{"compound": "SrMn₄O₉", "space_group": "Pmmn", "method": "PBE+U", "unit-cell edge length a [Å]": 3.775, "unit-cell parameter b [Å]": 14.02, "c lattice constant [Å]": 6.163}
{"compound": "filled skutterudite LaOs₄Sb₁₂", "system": "at 8 GPa", "lab value": "LaOs4Sb12 (filled skutterudite, Im-3) at ambient pressure: a = 9.303 Å", "method": "DFT-r2SCAN", "unit-cell edge length a [Å]": 9.173, "ρ [g/cm3]": 10.16, "mean NN distance [Å]": 2.641, "shortest Os nearest-neighbour distance [Å]": 2.591, "first-shell Os bond distance (max.) [Å]": 2.591, "volume change [%]": -6.084}
{"compound": "ordered Sn₀.₀₆₂₅Si₀.₄₃₇₅Ge₀.₅", "space_group": "P4̄m2", "system": "at 4 GPa", "method": "DFT-PBEsol", "unit-cell edge length a [Å]": 3.905, "c lattice constant [Å]": 22.07, "ρ [g/cm3]": 4.422, "mean NN distance [Å]": 2.379, "shortest Sn nearest-neighbour distance [Å]": 2.540, "first-shell Sn bond distance (max.) [Å]": 2.540}
{"compound": "ordered W₀.₂₅Mo₀.₇₅", "space_group": "R3̄m", "method": "DFT-PBEsol", "unit-cell edge length a [Å]": 8.871, "c lattice constant [Å]": 2.720, "ρ [g/cm3]": 12.68, "mean NN distance [Å]": 2.717}
{"compound": "BaAl₂HfO₆", "space_group": "Imm2", "method": "DFT-PBE", "unit-cell edge length a [Å]": 5.537, "unit-cell parameter b [Å]": 7.596, "c lattice constant [Å]": 5.356, "ρ [g/cm3]": 6.867, "mean NN distance [Å]": 2.002}
{"compound": "TaSbO5", "space_group": "I4mm", "system": "at 3 GPa", "method": "DFT-PBEsol", "unit-cell edge length a [Å]": 5.284, "c lattice constant [Å]": 9.091, "ρ [g/cm3]": 5.008, "mean NN distance [Å]": 1.889, "shortest Ta nearest-neighbour distance [Å]": 1.840, "first-shell Ta bond distance (max.) [Å]": 1.912}
{"compound": "TiMo2SnS8", "space_group": "C2/m", "method": "DFT-r2SCAN", "unit-cell edge length a [Å]": 11.79, "unit-cell parameter b [Å]": 6.646, "c lattice constant [Å]": 7.399, "ρ [g/cm3]": 4.140, "mean NN distance [Å]": 2.431, "∠(a, c) of the conventional cell [deg]": 121.7}
{"compound": "Pb5Hf4ZrO15", "space_group": "Cmm2", "system": "+2% biaxial strain in the (001) plane", "method": "DFT-PBE", "unit-cell edge length a [Å]": 6.001, "unit-cell parameter b [Å]": 30.00, "c lattice constant [Å]": 4.170, "ρ [g/cm3]": 9.204, "mean NN distance [Å]": 2.157, "shortest Zr nearest-neighbour distance [Å]": 1.986}
{"compound": "ordered Hf₀.₇₅Zr₀.₂₅O₂", "space_group": "Amm2", "system": "+3% uniaxial strain along [001]", "method": "DFT-PBEsol", "unit-cell edge length a [Å]": 3.551, "unit-cell parameter b [Å]": 7.098, "c lattice constant [Å]": 10.59, "ρ [g/cm3]": 9.388, "mean NN distance [Å]": 2.049, "shortest Zr nearest-neighbour distance [Å]": 2.060}
{"compound": "ordered Ge₀.₆₂₅Si₀.₃₇₅", "space_group": "Pm", "method": "DFT-PBEsol", "unit-cell edge length a [Å]": 6.479, "unit-cell parameter b [Å]": 3.923, "c lattice constant [Å]": 6.793, "ρ [g/cm3]": 4.303, "mean NN distance [Å]": 2.399, "∠(a, c) of the conventional cell [deg]": 90.01}
{"compound": "TiO₂", "space_group": "P3₂21", "system": "-1.6% biaxial strain in the (0001) plane", "lab value": "unstrained TiO2 (phase not stated): density 4.2 g/cm³ (300 K)", "method": "DFT-PBE", "unit-cell edge length a [Å]": 5.664, "c lattice constant [Å]": 6.455, "ρ [g/cm3]": 2.219, "mean NN distance [Å]": 1.818, "shortest Ti nearest-neighbour distance [Å]": 1.818, "first-shell Ti bond distance (max.) [Å]": 1.818}
{"compound": "ordered MoSe₁.₅Te₀.₅", "space_group": "Imm2", "system": "+3% biaxial strain in the (010) plane", "method": "r²SCAN+D3(BJ)", "unit-cell edge length a [Å]": 3.460, "unit-cell parameter b [Å]": 26.35, "c lattice constant [Å]": 5.985, "ρ [g/cm3]": 6.774, "mean NN distance [Å]": 2.580, "shortest Se nearest-neighbour distance [Å]": 2.534}
{"compound": "HfZrTi₂Si₈", "space_group": "Cm", "system": "+0.5% biaxial strain in the (001) plane", "method": "DFT-PBE", "unit-cell edge length a [Å]": 7.272, "unit-cell parameter b [Å]": 7.278, "c lattice constant [Å]": 7.298, "ρ [g/cm3]": 5.240, "mean NN distance [Å]": 2.548, "shortest Si nearest-neighbour distance [Å]": 2.414}
{"compound": "LaNi3B4O12", "space_group": "R32", "method": "PBE+U", "unit-cell edge length a [Å]": 9.646, "c lattice constant [Å]": 7.840}
{"compound": "hcp Cd", "space_group": "P6₃/mmc", "system": "at 4 GPa", "lab value": "Cd (hcp, P63/mmc) at ambient pressure: a = 2.97 Å; Cd (hexagonal, P63/mmc) at ambient pressure: density 8.65 g/cm³ (298 K)", "method": "DFT-PBEsol", "unit-cell edge length a [Å]": 2.923, "c lattice constant [Å]": 5.358, "ρ [g/cm3]": 9.416, "mean NN distance [Å]": 2.923, "shortest Cd nearest-neighbour distance [Å]": 2.923, "first-shell Cd bond distance (max.) [Å]": 3.166}
{"compound": "ScGaAl₂N₄", "space_group": "Cm", "system": "+0.8% biaxial strain in the (010) plane", "method": "DFT-PBE", "unit-cell edge length a [Å]": 11.95, "unit-cell parameter b [Å]": 3.227, "c lattice constant [Å]": 5.664, "ρ [g/cm3]": 3.878, "mean NN distance [Å]": 1.941, "shortest Ga nearest-neighbour distance [Å]": 1.950}
{"compound": "LiGaO2", "space_group": "P3m1", "lab value": "LiGaO2 (orthorhombic, class 2mm, Pna21): density 4.19 g/cm³", "method": "DFT-PBE", "unit-cell edge length a [Å]": 3.159, "c lattice constant [Å]": 5.195, "ρ [g/cm3]": 4.020, "mean NN distance [Å]": 1.857}
{"compound": "HfTaNb₂N₄", "space_group": "Pmm2", "method": "DFT (LDA)", "unit-cell edge length a [Å]": 2.975, "unit-cell parameter b [Å]": 5.465, "c lattice constant [Å]": 5.156, "ρ [g/cm3]": 11.91, "mean NN distance [Å]": 2.179, "shortest Nb nearest-neighbour distance [Å]": 2.187}
{"compound": "GeTe₃S", "space_group": "Cm", "method": "rev-vdW-DF2", "unit-cell edge length a [Å]": 12.68, "unit-cell parameter b [Å]": 4.012, "c lattice constant [Å]": 12.29, "ρ [g/cm3]": 5.594, "mean NN distance [Å]": 2.723, "∠(a, c) of the conventional cell [deg]": 112.2}
{"compound": "ordered Sn₀.₂₅Si₀.₇₅O₂", "space_group": "C2", "system": "+1.5% biaxial strain in the (001) plane", "method": "DFT-PBEsol", "unit-cell edge length a [Å]": 7.326, "unit-cell parameter b [Å]": 7.287, "c lattice constant [Å]": 7.235, "ρ [g/cm3]": 2.846, "mean NN distance [Å]": 1.651, "shortest O nearest-neighbour distance [Å]": 1.618}
{"compound": "CuCrO₂", "space_group": "C2/m", "system": "at 5 GPa", "method": "DFT-PBEsol", "unit-cell edge length a [Å]": 4.817, "unit-cell parameter b [Å]": 2.919, "c lattice constant [Å]": 5.957, "ρ [g/cm3]": 6.040, "mean NN distance [Å]": 1.861, "shortest Cu nearest-neighbour distance [Å]": 1.829}
{"compound": "HfTi₂MoN₄", "space_group": "P3m1", "system": "at 4.5 GPa", "method": "DFT-PBE", "unit-cell edge length a [Å]": 2.955, "c lattice constant [Å]": 10.67, "ρ [g/cm3]": 8.770, "mean NN distance [Å]": 2.140}
{"compound": "Li₃SbO₄", "space_group": "I4/mmm", "system": "+1.6% biaxial strain in the (001) plane", "method": "DFT-PBEsol", "unit-cell edge length a [Å]": 4.204, "c lattice constant [Å]": 8.455, "ρ [g/cm3]": 4.592, "mean NN distance [Å]": 2.032, "shortest Sb nearest-neighbour distance [Å]": 1.908, "first-shell Sb bond distance (max.) [Å]": 2.102}
{"compound": "SnHfSi₂O₈", "space_group": "Imm2", "system": "+1.6% biaxial strain in the (001) plane", "method": "DFT-r2SCAN", "unit-cell edge length a [Å]": 6.446, "unit-cell parameter b [Å]": 6.511, "c lattice constant [Å]": 5.885, "ρ [g/cm3]": 6.472, "mean NN distance [Å]": 1.812, "shortest Hf nearest-neighbour distance [Å]": 2.045}